{"formula": "antiparallel bilayer HfS2 sliding from AbC AcB to AbC BaC stacking", "case": "biaxial strain ε = -4%, site order: bottom to top, uppercase = anion", "xc": "rev-vdW-DF2", "remark": "not checked against measurements; this method probably binds layers somewhat too strongly", "interlayer binding energy per unit area [meV/Å²]": 19.79, "sliding energy barrier [meV per unit cell]": 10.91, "activation energy per unit area for layer sliding [meV/Å²]": 1.045}
{"formula": "HfSiO4 (hafnium orthosilicate)", "sg": "I41/amd, No. 141", "case": "defect pair of Si-site B and O-site N (B_{Si}–N_{O}), charge -1, spin 1/2, about Cs symmetry, nucleus: O with 1 Si at 1.62 Å and 2 Hf at 2.11 to 2.25 Å, 2.86 Å from the atom with the most spin, mean of 2 alike", "xc": "DFT-HSE06", "isotropic ¹⁷O HFCC [MHz]": -2.20, "¹⁷O dipolar hyperfine coupling T (A∥ = a_iso + 2T) [MHz]": -1.44, "integrated spin magnetization in the atom's Voronoi volume [electrons]": 0.007, "net p-electron spin within the atom's projector augmented-wave sphere [electrons]": 0.005}
{"formula": "hydroxylated wurtzite ZnO (10-10) with terminal OH, bridging OH and H2O densities of 3.0, 3.0 and 3.0 nm⁻² respectively", "case": "reaction O-H* + WF6 → O-WF5* + HF (first ligand exchange), 1.34 nm² slab cell", "xc": "ωB97M-V//r2SCAN+rVV10", "remark": "not checked against measurements", "best-site reaction energy including product desorption, from separated reactants to separated products (best of the sites found) [eV]": -0.94}
{"formula": "bond-breaking step CHCHCHCHCHCCHCH* → CHCHCHCHCCHCH* + CH* on η2-CuAl(001) (b < c < a) terminated in Al/Cu", "xc": "harmonic transition-state theory on r2SCAN+rVV10//rev-vdW-DF2", "remark": "the same calculation in rev-vdW-DF2 missed its lab check on barriers", "log10 of the forward rate constant in s⁻¹ at 200 °C": -1.0, "log10 of the forward rate constant in s⁻¹ at 300 °C": 1.4, "log10 of the forward rate constant in s⁻¹ at 400 °C": 3.1, "log10(k_rev/s⁻¹) at 300 °C, per site at unit coverages": 2.8}
{"formula": "the reaction CH3C(O)2CHC(O)O* + O* → CH3C(O)2CC(O)O* + OH* on Rh(100)", "xc": "harmonic transition-state theory on rev-vdW-DF2", "remark": "this method missed its lab check on barriers", "log10 of the forward rate constant in s⁻¹ at 200 °C, per site at unit coverages": -3.7, "log10 of the forward rate constant in s⁻¹ at 300 °C, per site at unit coverages": -0.8, "log10 of the forward rate constant in s⁻¹ at 400 °C, per site at unit coverages": 1.2, "log10(k_rev/s⁻¹) at 300 °C, per site at unit coverages": -0.3}
{"formula": "individual osmium atom on otherwise adsorbate-free NiSi(010) (Pnma indexing, smallest lattice constant b)", "xc": "rev-vdW-DF2", "remark": "the same calculation in r2SCAN+rVV10 missed its lab check on barriers; probably depends on the cell's size; the thin slab distorts; the surface is metastable, as it has a lower form", "second-lowest directional hopping barrier for surface diffusion [eV]": 2.363}
{"formula": "C substituting for one Al atom at a depth of 2.9 Å in Al-terminated NiAl(100)", "xc": "r2SCAN+rVV10 on rescaled rev-vdW-DF2 geometries", "remark": "the same calculation in rev-vdW-DF2 missed its lab check on pure metals; the clean slab may be magnetic; metastable, as a structure with a displaced host atom lies lower", "E_sub (C from CH4(g) − 2 H2(g), Al to Al(s)) [eV]": 5.36}
{"formula": "alpha-quartz SiO2", "sg": "P3221", "case": "Al on Si's site next to As on Si's site, net spin 0 μB at charge 0 and 1 μB at charge -1", "xc": "DFT-r2SCAN", "remark": "one charge is never the lowest (negative U); such values missed their lab check", "Franck–Condon relaxation energy in charge state 0 after a vertical transition from charge state -1 [eV]": 2.66, "dimensionless Huang–Rhys coupling constant S for the defect relaxing in charge state 0 from its charge -1 geometry": 75, "accepting-mode phonon energy ħΩ for charge state 0, along the 0/-1 configuration coordinate [meV]": 32, "accepting-mode phonon energy ħΩ for charge state -1, along the 0/-1 configuration coordinate [meV]": 36, "emission FWHM at 0 K for hole capture in charge state -1 [eV]": 0.69}
{"formula": "As vacancy near the interface of pseudomorphic In0.5Al0.5As on In0.5Ga0.5As(001)", "case": "2.2 Å deep in In0.5Al0.5As from interface 1, site coordinated by 2 Al and 2 In", "xc": "DFT-HSE06", "remark": "one site in one model; this method missed its lab check", "U_eff (q = +2) [eV]": -0.56, "U_eff (q = +1) [eV]": 1.43, "U_eff (q = 0) [eV]": -0.17}
{"formula": "SiH2Cl2(ads) → SiH2Cl(ads) + Cl(ads) on NiSi2(111) (Si termination, Ni precoverage 15.6 nm⁻²)", "case": "simulation cell of 1.15 nm² in the surface plane", "xc": "optB88-vdW//rev-vdW-DF2", "remark": "the same calculation in rev-vdW-DF2 missed its lab check on clean surfaces' barriers; it binds differently on the clean surface", "coverage-induced shift of the transition-state energy from its clean-surface value, both relative to the gas phase [eV]": -1.50}
{"formula": "the reaction NH2* → NH* + H* on Al/Cu-terminated θ-CuAl2(101)", "xc": "r2SCAN+rVV10//rev-vdW-DF2", "remark": "not checked against measurements", "reaction energy relative to isolated adsorbed species, without coadsorbate interactions [eV]": 0.06}
{"formula": "4H-silicon carbide", "case": "Si-site Au (Au_{Si}), 4H polytype, charge -2, spin 1/2, on the hexagonal site of Si, about Cs symmetry, nucleus: Si with 4 C at 1.80 to 1.91 Å, 3.07 Å from the atom with the most spin, mean of 2 alike", "xc": "DD-PBE0 on HSE06 geometries", "integrated spin magnetization in the atom's Voronoi volume [electrons]": 0.009}
{"formula": "sapphire (aluminum oxide)", "case": "defect pair of Al-site Ca and an O vacancy (Ca_{Al}–V_{O}), charge +2, spin 1/2, about C1 symmetry, nucleus: Al with 6 O at 1.85 to 1.95 Å, 1.94 Å from the atom with the most spin", "xc": "PBEsol on HSE06 geometries", "remark": "the isotropic part lacks core polarization", "isotropic hyperfine parameter a for ²⁷Al [MHz]": -12.9, "²⁷Al dipolar hyperfine coupling b (A_∥ = a_iso + 2b) [MHz]": 0.64}
{"formula": "heavily doped AlAs (F-43m) with 3.12% substitution of Al by C ([C] = 6.8×10²⁰ cm⁻³)", "case": "regularly spaced neutral dopants, constrained to the pristine r2SCAN cell, no SO coupling", "xc": "TASK on r2SCAN geometries", "remark": "not checked against measurements", "shift of the lowest majority-spin component of the split CBM relative to the undoped CBM [eV]": -0.059, "spectral weight carried by the lowest component of the split majority-spin conduction band edge [%]": 91, "energy shift upon doping of the second-lowest majority-spin level of the split conduction band minimum [eV]": 0.750, "majority-spin weight of the second-lowest level split from the CBM [%]": 7}
{"formula": "amorphous mixed oxide of indium, gallium and zinc in the atomic proportions 1:1:2", "case": "O atom (of those within 4 Å) whose 1s level changes most at an O vacancy (charge 0)", "xc": "LAK on r2SCAN geometries", "remark": "such values missed their lab check; a learned potential made the glass; some sites may ionize in a larger cell; some sites aren't minima in HSE06; some sites include a lasting rearrangement of the glass", "mean absolute nuclear quadrupole coupling constant C_Q of oxygen-17 across 32 sites [MHz]": 2.98, "¹⁷O NMR quadrupolar coupling magnitude abs(C_Q), lowest of 32 sites [MHz]": 0.88, "¹⁷O C_Q magnitude (max of 32 sites) [MHz]": 5.21, "¹⁷O NQCC (C_Q) magnitude scatter (1σ, N = 32 sites) [MHz]": 1.19, "4-site mean of the magnitude of C_Q = eQV_zz/h for O-17 bound to 2 Ga and 1 Zn [MHz]": 4.65, "3-site mean of the magnitude of C_Q = eQV_zz/h for O-17 bound to 1 Ga and 3 Zn [MHz]": 2.22}
{"formula": "(CH3)2NNH2* → CH3N(CH2)NH2* + H* on Ru(0001) precovered with 2.9 CH2CHCH2/nm²", "case": "simulation cell of 1.02 nm² in the surface plane", "xc": "harmonic transition-state theory on rev-vdW-DF2", "remark": "this method missed its lab check on clean surfaces' barriers; any barrier to entering the layer is left out; may be too fast, as any rise to the separated fragments isn't counted", "log10 of the reactive sticking coefficient at 300 °C, neglecting site blocking by the layer": -0.7}
{"formula": "M-phase (P21/c) Hf0.5Zr0.5O2 (010) film with 5 layers of metal ions and vacuum on both sides", "case": "interleaved Hf and Zr atomic planes, adsorbate-free", "xc": "HSE06 on r2SCAN+rVV10 geometries", "remark": "not checked against measurements; the k-mesh can miss a band edge", "E_ea relative to the bulk conduction-band edge (mean of both sides) [eV]": 3.54}
{"formula": "substitutionally Sb-doped MgZnO2 (Pmc21, 12.5% of Zn sites, 2.6×10²¹ cm⁻³)", "case": "ordered-alloy crystal, periodically repeated neutral dopant, fixed undoped r2SCAN cell, mirror-only (m) site, no spin–orbit coupling", "xc": "TASK on r2SCAN geometries", "remark": "not checked against measurements; the host is distorted throughout the cell; another form is close in energy, and other methods may prefer it", "computed band centre of the majority-spin Sb p impurity band in the band gap above the VBM [eV]": 3.31, "computed minimum energy of the majority-spin Sb p impurity band in the band gap, measured from the valence-band edge [eV]": 3.09, "computed top of the majority-spin Sb p impurity band in the band gap, measured from the valence band maximum [eV]": 3.44, "occupancy of the majority-spin Sb p level in the band gap [%]": 100, "share on Sb of the majority-spin Sb p level in the gap [%]": 52}
{"formula": "aminated monoclinic-phase HfO2(001) surface with 3.8 nm⁻² bridging NH2 plus 3.8 nm⁻² bridging OH", "case": "band of the Mo-O stretch of O bonded to Hf and Mo (mixed with the wag of NH2 bonded to two Hf; one mode per cell) at the reacting site after the step N-H* + MoO2Cl2 → N-MoO2Cl* + HCl, lateral cell size 1.1 nm²", "xc": "r2SCAN+rVV10", "remark": "the product may have lower forms", "mean bond length ⟨r⟩ of the stretching bonds [angstrom]": 1.792, "Cartesian spring constant between the bonded atoms along the internuclear axis [eV/Å²]": 27.1, "band composition (share of the assigned motion) [%]": 53}
{"formula": "a Ga dangling bond (backed by three N) with added H near the interface of Si3N4 on the polar faces of GaN", "case": "0.6 Å into the GaN from interface 1, the Ga face, (0001), of GaN against Si3N4", "xc": "DFT-r2SCAN", "remark": "one site in one model; a lower structure may be missing; a form with H as a separate proton is probably lower; not checked against measurements", "H passivation (binding) energy vs. interstitial H at 4.9 Å depth in GaN, E_F − E_VBM = 0 in GaN, positive if bound [eV]": -1.56}
{"formula": "P diffusion along the Ru(0001)/N-terminated TiN(111) coincidence interface", "case": "16:13 coincidence cell, rotation angle 13.9°, TiN strained by 0.3% and 0.3%", "xc": "DFT-r2SCAN", "remark": "this method missed its lab check; an idealized interface", "Q ∥ [2-1-10] (incl. any defect formation) [eV]": 2.29, "Q ∥ [01-10] (incl. any defect formation) [eV]": 2.29, "minimum activation energy over directions, referenced to bulk diffusion [eV]": -1.33, "Q_gb,min − Q_bulk + E_seg [eV]": -2.11}
{"formula": "first intermediate of Ge–Si bond scission in GeH2F-SiH3 (SiGe cluster model) by aqueous OH⁻", "case": "3 further explicit waters, etchant at 1 mol/L, associative path; at this point: adduct", "xc": "B3LYP-D4/C-PCM", "Ge–Si(leaving group) distance [angstrom]": 2.385, "interatomic distance between Ge and O in the new bond [angstrom]": 1.947, "angle between the newly formed bond and the leaving-group bond [deg]": 101}
{"formula": "rutile titania", "sg": "P42/mnm, No. 136", "case": "Ti-site Pd (Pd_{Ti}), total magnetic moment 1 μB for q = -1 and 2 μB for q = -2", "xc": "DFT-HSE06", "remark": "a lower electronic state was found; depends on the cell's size; the host also self-traps holes; from an extrapolated curve; such barriers missed their lab check, and real ones can be far lower", "classical hole capture barrier at charge -2 from the configuration coordinate diagram [eV]": 0.20}
{"formula": "a-InZnO (In:Zn = 1:2)", "case": "Zn atom (bonded to 4 O; 2.46 Å from the defect) at an O vacancy holding two H (charge +2; as one H on metal and a hydroxyl; the missing O was bonded to 2 In and 1 Zn; nearest metals Zn at 1.9 Å, In at 2.0 Å, In at 2.0 Å, In at 3.2 Å and Zn at 3.9 Å)", "xc": "DFT-r2SCAN", "remark": "not checked against measurements; a learned potential made the glass; without the cell's charged background, about 0.2 eV higher per unit of positive charge; with the core hole its sign may differ", "Zn 1s XPS binding energy shift (initial-state approximation) referenced to the mean of all Zn sites in the defect-free film [eV]": 0.09, "initial-state Zn 1s core-level shift (CLS) from the same atom's binding energy in the pristine structure [eV]": 0.30}
{"formula": "hydroxylated monoclinic ZrO2(-111) surface (4.5 bridging OH/nm²)", "case": "C atom (bonded to H, 2 C and Zr; one of 2 alike) of intact adsorbed ZrCp(NMe2)3, at a coverage of 0.75/nm²", "xc": "HSE06 ΔSCF on r2SCAN+rVV10 geometries", "remark": "not checked against measurements; partly dissociated, with a bond stretched by over 18%; a bond of the surface opens", "shift in C 1s binding energy relative to the C with H, 2 C and Zr neighbours in gaseous ZrCp(NMe2)3 [eV]": -1.61}
{"formula": "bare zinc-blende ZnS(110)", "case": "O atom (bonded to C, and to Zn of the surface; accepting an H bond from O) of intact adsorbed acetylacetone (enol), at a coverage of 0.82/nm²", "xc": "HSE06 ΔSCF on r2SCAN+rVV10 geometries", "remark": "not checked against measurements; less sure, as electrons probably drifted into a level that the hole pulls down", "O 1s binding energy shift relative to O bonded to C in gas-phase acetylacetone [eV]": 0.52}
{"formula": "the second intermediate in the aqueous cleavage of the Sc-N bond of ScF2(H2O)-NHSc(OH)2(H2O) (a cluster model of ScN) by HF2⁻", "case": "3 further explicit waters, etchant at 1 mol/L, a path on which the metal first binds the new group; at this point: with the bond whole and a new group other than water on the metal", "xc": "ωB97M-V/SMD//B3LYP-D4", "Wiberg bond order (WBO) of the scandium–nitrogen bond to the leaving group": 0.46, "intrinsic atomic orbital (IAO) charge on the Sc center [e]": 1.40, "leaving N atom charge (IAO) [e]": -0.99}
{"formula": "GaN (P63mc) with Hg on 1.39% of the Ga sites (6.1×10²⁰ cm⁻³)", "case": "periodic array of neutral dopants, at the undoped r2SCAN lattice, no spin-orbit coupling", "xc": "LAK on r2SCAN geometries", "remark": "not checked against measurements; its carriers are neither clearly free nor bound; the valence band edge is ill-defined", "ΔE_VBM (doped − undoped, lowest sublevel, minority spin) [eV]": -0.089, "host VBM character of the lowest VBM-derived minority-spin level [%]": 57, "dopant-induced shift ΔE of the second-lowest sublevel of the minority-spin valence-band edge [eV]": 0.258, "spectral weight of the second-lowest minority-spin level derived from the valence-band edge [%]": 37}
{"formula": "a-InZnO (In:Zn = 1:1)", "case": "O atom (bonded to 2 In and 2 Zn; 3.34 Å from the defect) at an O vacancy holding one H (charge +1; as H on metal; the missing O was bonded to 1 In and 2 Zn; nearest metals Zn at 1.8 Å, In at 2.1 Å, Zn at 2.4 Å, Zn at 3.4 Å and Zn at 3.5 Å)", "xc": "HSE06 on r2SCAN geometries", "remark": "such values missed their lab check; a learned potential made the glass; the structure isn't a minimum in HSE06", "¹⁷O C_Q [MHz]": 2.95}
{"formula": "amorphous mixed oxide of indium, gallium and zinc in the atomic proportions 2:3:1", "case": "O atom (neighbours Ga at 1.86 Å (which has 4 O), Ga at 2.09 Å (6 O), In at 2.22 Å (5 O), In at 2.33 Å (5 O); 3.44 Å from the defect) at an O vacancy holding one H (charge -1; as H on metal; the missing O was bonded to 2 In and 2 Ga; nearest metals Ga at 1.8 Å, In at 2.4 Å, Ga at 2.5 Å, In at 3.1 Å and In at 3.3 Å)", "xc": "LAK ΔSCF on r2SCAN geometries", "remark": "not checked against measurements; a learned potential made the glass; it may ionize in a larger cell; metals trap two of the electrons, and in HSE06 such forms are almost never as stable as charge +1; without the cell's charged background, about 0.2 eV higher per unit of positive charge", "core-electron binding energy shift ΔCEBE of O 1s from the O mean in the defect-free film [eV]": 0.09}
{"formula": "a-GaZnO (Ga:Zn = 2:1)", "case": "O vacancy holding one H (charge +1)", "xc": "DFT-r2SCAN", "remark": "not checked against measurements; a learned potential made the glass; without the cell's charged background, about 0.2 eV higher per unit of positive charge; with the core hole its sign may differ; some sites include a lasting rearrangement of the glass", "average over 25 defect sites of the mean initial-state O 1s core-level binding-energy shift of O atoms within 4 Å of the defect, relative to the same atoms without the defect [eV]": 0.08, "initial-state O 1s binding energy shift (averaged over O atoms within 4 Å of the defect, relative to the same atoms in the defect-free structure, minimum of 25 sites) [eV]": -0.24, "initial-state O 1s core-level shift (CLS) in binding energy, averaged over O within a 4 Å radius of the defect versus the same atoms in the pristine host, highest among 25 defect sites [eV]": 0.32}
{"formula": "single-atom Ti on monolayer h-BN", "xc": "r2SCAN+rVV10", "d_min(adatom–N) at the lowest-energy adsorption site [angstrom]": 2.49, "adatom height at the lowest-energy site, relative to the outermost atom of the clean surface [angstrom]": 2.07, "Bader charge q in the most favorable site [e]": 0.38, "absolute Hirshfeld spin moment of the adatom at its most stable site [Bohr magnetons]": 3.23}